First-principles data

N2O adsorbed on Si(100)-(2×1) with one OH and one H per dimer, all OH on the same side of the row, coverage 0.85 per nm², reacted: split into N2 (unbound) and O (on Si), 1 N-O bond opened
functional: r²SCAN+rVV10
remark: not checked against measurements; other products may be lower
reactive chemisorption energy, gas-phase reference (negative = exothermic): -4.93 eV

SiCl4 adsorbed on the bare (110) facet of Cu, coverage 0.93 per nm², reacted: split into SiCl3 (on Cu) and Cl (on Cu), 1 Si-Cl bond opened
functional: rev-vdW-DF2
remark: the same calculation in r2SCAN+rVV10 missed its lab check; other products may be lower
reactive chemisorption energy, gas-phase reference (negative = exothermic): -1.83 eV

MeSH adsorbed on W(110), with half a layer of O in threefold hollows (2×1), coverage 0.88 per nm², reacted: split into CH3S (on W) and H (on W), 1 S-H bond opened
functional: r²SCAN+rVV10
remark: not checked against measurements; other products may be lower
reactive chemisorption energy, gas-phase reference (negative = exothermic): -2.48 eV

SiCl4* on bixbyite Y2O3(111) fluorinated with 3.1 bridging F per nm², coverage 0.52 per nm², reacted: split into SiCl3 (on O and Y) and Cl (on Y), 1 Si-Cl bond opened
functional: ωB97M-V//r²SCAN+rVV10
remark: not checked against measurements; other products may be lower
reactive chemisorption energy, gas-phase reference (negative = exothermic): -3.37 eV